{"formula": "Hf5Re24", "sg": "I-43m", "xc": "r²SCAN", "average Bader volume of Hf [Å3]": 12.2, "average Bader volume of Re [Å3]": 16.6}
{"formula": "K3SnAs3", "sg": "Cm", "xc": "r2SCAN+rVV10", "average Bader volume of K [Å3]": 23.3, "average Bader volume of Sn [Å3]": 33.4, "average Bader volume of As [Å3]": 37.6}
{"formula": "CaRhAs", "sg": "I4/mmm, #139", "xc": "r²SCAN", "average Bader volume of Ca [Å3]": 13.8, "average Bader volume of Rh [Å3]": 17.8, "average Bader volume of As [Å3]": 27.2}
{"formula": "BaGa₂Ge₂O₈", "sg": "P2₁/c, #14", "xc": "r²SCAN", "average Bader volume of Ba [Å3]": 25.7, "average Bader volume of Ga [Å3]": 9.0, "average Bader volume of Ge [Å3]": 8.1, "average Bader volume of O [Å3]": 17.7}
{"formula": "Hf₂VAl", "sg": "P4/mmm, #123", "xc": "r²SCAN", "average Bader volume of Hf [Å3]": 18.3, "average Bader volume of V [Å3]": 16.9, "average Bader volume of Al [Å3]": 20.8}
{"formula": "DyMn6Ge6", "sg": "P6/mmm", "xc": "r²SCAN", "average Bader volume of Dy [Å3]": 15.0, "average Bader volume of Mn [Å3]": 11.8, "average Bader volume of Ge [Å3]": 17.2}
{"formula": "AgCrO₄", "sg": "Cmcm, #63", "xc": "r²SCAN", "average Bader volume of Ag [Å3]": 14.5, "average Bader volume of Cr [Å3]": 7.5, "average Bader volume of O [Å3]": 15.3}
{"formula": "C₆H₈CdI₂N₄", "sg": "C2/c, #15", "xc": "r2SCAN+rVV10", "average Bader volume of Cd [Å3]": 17.2, "average Bader volume of C [Å3]": 11.8, "average Bader volume of N [Å3]": 13.1, "average Bader volume of H [Å3]": 5.9, "average Bader volume of I [Å3]": 47.2}
{"formula": "Ga₂CrPuO₈", "sg": "Cmmm, #65", "xc": "r2SCAN+U", "average Bader volume of Ga [Å3]": 7.1, "average Bader volume of Cr [Å3]": 6.8, "average Bader volume of Pu [Å3]": 13.7, "average Bader volume of O [Å3]": 11.9}
{"formula": "Sn₃(AsO₄)F₃", "sg": "R3, #146", "xc": "r²SCAN", "average Bader volume of Sn [Å3]": 27.4, "average Bader volume of As [Å3]": 7.6, "average Bader volume of O [Å3]": 16.3, "average Bader volume of F [Å3]": 15.8}
{"formula": "Cs₃HI₂", "sg": "P-3m1, #164", "xc": "r2SCAN+rVV10", "average Bader volume of Cs [Å3]": 42.6, "average Bader volume of H [Å3]": 24.9, "average Bader volume of I [Å3]": 62.2}
{"formula": "CaCdUF8", "sg": "I-4m2", "xc": "r2SCAN+U", "average Bader volume of Ca [Å3]": 11.5, "average Bader volume of Cd [Å3]": 13.9, "average Bader volume of U [Å3]": 16.1, "average Bader volume of F [Å3]": 14.8}
{"formula": "Pd₈Cu₂Ga", "sg": "C2/m, #12", "xc": "r²SCAN", "average Bader volume of Pd [Å3]": 15.3, "average Bader volume of Cu [Å3]": 11.3, "average Bader volume of Ga [Å3]": 11.6}
{"formula": "LaPdAu11", "sg": "C2/m", "xc": "r²SCAN", "average Bader volume of La [Å3]": 21.2, "average Bader volume of Pd [Å3]": 15.6, "average Bader volume of Au [Å3]": 19.2}
{"formula": "PbMnI₄", "sg": "C2/m, #12", "xc": "r2SCAN+U+rVV10", "average Bader volume of Pb [Å3]": 26.4, "average Bader volume of Mn [Å3]": 14.1, "average Bader volume of I [Å3]": 47.2}
{"formula": "BaAu₂Te₂", "sg": "Pnma, #62", "xc": "r2SCAN+rVV10", "average Bader volume of Ba [Å3]": 27.4, "average Bader volume of Au [Å3]": 25.8, "average Bader volume of Te [Å3]": 32.6}
{"formula": "C6H8O4", "sg": "P-1", "xc": "r2SCAN+rVV10", "average Bader volume of C [Å3]": 8.1, "average Bader volume of H [Å3]": 5.6, "average Bader volume of O [Å3]": 15.3}
{"formula": "Fe₄NiPd₂Pt₂", "sg": "C2/m, #12", "xc": "r²SCAN", "average Bader volume of Fe [Å3]": 10.8, "average Bader volume of Ni [Å3]": 11.6, "average Bader volume of Pd [Å3]": 15.3, "average Bader volume of Pt [Å3]": 18.1}
{"formula": "Ti₈FeGa₂", "sg": "Immm, #71", "xc": "r²SCAN", "average Bader volume of Ti [Å3]": 13.3, "average Bader volume of Fe [Å3]": 22.0, "average Bader volume of Ga [Å3]": 23.9}
{"formula": "Mg4GaSn4", "sg": "I4/mmm", "xc": "r²SCAN", "average Bader volume of Mg [Å3]": 8.0, "average Bader volume of Ga [Å3]": 28.6, "average Bader volume of Sn [Å3]": 36.8}
{"formula": "RuRhPt₄", "sg": "P4/mmm, #123", "xc": "r²SCAN", "average Bader volume of Ru [Å3]": 12.9, "average Bader volume of Rh [Å3]": 13.4, "average Bader volume of Pt [Å3]": 15.6}
{"formula": "Ba₂CrTe₃", "sg": "Pnma, #62", "xc": "r2SCAN+rVV10", "average Bader volume of Ba [Å3]": 29.0, "average Bader volume of Cr [Å3]": 16.5, "average Bader volume of Te [Å3]": 47.2}
{"formula": "CuIn₂GeO₆", "sg": "P1, #1", "xc": "r2SCAN+U", "average Bader volume of Cu [Å3]": 9.3, "average Bader volume of In [Å3]": 11.9, "average Bader volume of Ge [Å3]": 6.3, "average Bader volume of O [Å3]": 12.0}
{"formula": "Cr₃SnS₈", "sg": "R-3m, #166", "xc": "r²SCAN", "average Bader volume of Cr [Å3]": 9.2, "average Bader volume of Sn [Å3]": 14.8, "average Bader volume of S [Å3]": 24.6}
{"formula": "Li₂AgBi", "sg": "F-43m, #216", "xc": "r²SCAN", "average Bader volume of Li [Å3]": 4.1, "average Bader volume of Ag [Å3]": 27.6, "average Bader volume of Bi [Å3]": 42.5}
{"formula": "Li₂Fe₃SbO₈", "sg": "P6₃mc, #186", "xc": "r2SCAN+U", "average Bader volume of Li [Å3]": 3.0, "average Bader volume of Fe [Å3]": 7.6, "average Bader volume of Sb [Å3]": 9.3, "average Bader volume of O [Å3]": 13.6}
{"formula": "YSc₂NiCu₂Al₃", "sg": "Amm2, #38", "xc": "r²SCAN", "average Bader volume of Y [Å3]": 15.3, "average Bader volume of Sc [Å3]": 11.8, "average Bader volume of Ni [Å3]": 26.1, "average Bader volume of Cu [Å3]": 24.1, "average Bader volume of Al [Å3]": 13.8}
{"formula": "Rb2MnGeBr6", "sg": "Fm-3m", "xc": "r2SCAN+U+rVV10", "average Bader volume of Rb [Å3]": 30.6, "average Bader volume of Mn [Å3]": 11.9, "average Bader volume of Ge [Å3]": 16.5, "average Bader volume of Br [Å3]": 37.6}
{"formula": "Gd3ScO", "sg": "Pm-3m", "xc": "r²SCAN", "average Bader volume of Gd [Å3]": 27.2, "average Bader volume of Sc [Å3]": 24.8, "average Bader volume of O [Å3]": 12.7}
{"formula": "lithium aluminum hexafluoride", "sg": "C2/c, #15", "xc": "r²SCAN", "average Bader volume of Li [Å3]": 3.0, "average Bader volume of Al [Å3]": 3.0, "average Bader volume of F [Å3]": 14.0}
{"formula": "ordered ZnSe₀.₇₅S₀.₂₅", "sg": "R3m, #160", "xc": "r²SCAN", "average Bader volume of Zn [Å3]": 14.3, "average Bader volume of Se [Å3]": 30.2, "average Bader volume of S [Å3]": 27.6}
{"formula": "YNi5Sn2", "sg": "Immm", "xc": "r²SCAN", "average Bader volume of Y [Å3]": 15.4, "average Bader volume of Ni [Å3]": 14.1, "average Bader volume of Sn [Å3]": 20.2}